Measurements on unstrained Nb2O5 (phase not stated) find a density of 4.47 g/cm³ (given as specific gravity). Nb2O5 (space group Pbam) (+1% uniaxial strain along [010]) was studied in r²SCAN, where its unit-cell parameter a equals 5.404 Å, its cell parameter along the b axis equals 12.49 Å, its unit-cell parameter c equals 3.546 Å, its density ρ equals 3.689 g/cm^3, its mean nearest-neighbour distance equals 1.847 Å and its shortest Nb–X distance (X in the first shell) equals 1.793 Å.
Within PBE, HfTi$_{2}$SiO$_{8}$ (space group C2/m) (biaxial ε$_{∥}$ = +2%, (001) plane) (remark: doubtful) is found to have an average electron effective mass of 1.31 mₑ.
Within r²SCAN, YLu$_{2}$ScO$_{6}$ (space group R3) is found to have a theoretical E$_{g}$ (direct) of 4.716 eV.
InGaPSb (space group R3m) was studied in PBEsol, where its lowest ω$_{opt}$(Γ) (< 0 if imaginary) equals 46.67 1/cm.
Pb$_{3}$ZrTi$_{2}$O$_{9}$ (space group Pmm2) (biaxial ε$_{∥}$ = +1%, (001) plane) was studied in PBEsol, where its volume equals 13.3 Å³ per atom.
Ta2CrC3 (space group Immm) (-1% biaxial strain in the (001) plane) was studied in PBEsol, where its volume equals 10.2 Å³ per atom.
InGaAs$_{2}$N$_{4}$ (space group P3m1) was studied in PBE, where its ΔE$_{f}$ equals 0.46 eV atom⁻¹.
Within LDA, TaMoN (space group P3m1) is found to have a density of states within about 0.2 eV of the Fermi energy of 0.640 states/eV per atom and a Fermi velocity averaged over the Fermi surface of 5.424 10⁵ m/s.
Within PBE, Ag2H2OTe (space group Pm) (remark: doubtful: it includes the strain energy of another functional's geometry) is found to have a ΔE$_{f}$ of -0.15 eV atom⁻¹.
Within GFN1-xTB (tight binding), CSi$_{7}$ (space group R3) is found to have a lowest ω$_{opt}$(Γ) (< 0 if imaginary) of 161.9 1/cm.
Within LDA, ordered Ta$_{0.5}$Nb$_{0.5}$P (space group Imm2) (uniaxially strained by +1.5% along [010]) is found to have a volume of 15.4 Å³ per atom.
Within PBE, YbMg$_{2}$SbBi (space group P3m1) is found to have an average electron effective mass of 0.25 mₑ.
RhCo (space group P-6m2) was studied in WC+SOC, where its theoretical bandgap equals 0.00 eV.
tetragonal SrWO$_{4}$ was studied in PBE, where its lowest ω$_{opt}$(Γ) (< 0 if imaginary) equals 74.28 1/cm.
BePr3PSe4 (space group P-43m) (at 1 GPa) was studied in PBEsol, where its theoretical bandgap equals 0.00 eV.
LaBi$_{2}$FeO$_{6}$ (space group R3) was studied in PET-OMat-S (machine-learned potential), where its elastic modulus C$_{11}$ equals 137.0 GPa, its elastic modulus C$_{12}$ equals 114.6 GPa, its elastic modulus C$_{13}$ equals 50.36 GPa, its elastic modulus C$_{33}$ equals 99.17 GPa and its elastic modulus C$_{44}$ equals 23.91 GPa.